First-principles data

With LDA + Kubo-Greenwood on PBEsol geometries, we obtain for randomly placed F atoms on Cu sites in Cu [Fm-3m] (5.8 per 100 lattice sites, atoms at rest, averaged over directions) (remark: many defects may have changed form on relaxing) a ρ_res of 27.7 micro-ohm cm and a residual resistivity per unit defect concentration of 4.8 μΩ cm per % of sites.
Calculations on randomly distributed In_Ta substitutional defects in Ta (tantalum) [No. 229] (concentration of 12.0 per 100 host sites, no thermal vibrations, isotropic average) with PBEsol + Kubo-Greenwood yield a ρ_res of 75.6 micro-ohm cm and a residual resistivity per unit defect concentration of 6.3 μΩ cm per % of sites.
With r²SCAN + Kubo-Greenwood on PBEsol geometries, we obtain for antisite disorder in Ni3Al [Pm-3m] (long-range order parameter 0.90, where 1 is ordered and 0 random, begun with parallel moments, atoms at rest, averaged over directions, two spin channels in parallel) (remark: not checked against measurements; the extrapolation to zero broadening is over 20% unsure; spin mixing could raise it; spin-orbit coupling, which is left out, would probably raise it; functionals differ widely on it; any ferromagnetism of this host is weak, and may not be real; this functional tends to overestimate metals' moments) a ρ_res of 32.6 micro-ohm cm.
With PBEsol + Kubo-Greenwood, we obtain for randomly distributed Si_Zr substitutional defects in ZrSi2 (zirconium disilicide) [No. 63] (5.9 defects per 100 lattice sites, i.e. 18% of the Zr sublattice, static lattice, directionally averaged) (remark: many defects may have changed form on relaxing; not fully relaxed) a ρ_res of 137 micro-ohm cm and a residual resistivity per unit defect concentration of 23 μΩ cm per % of sites.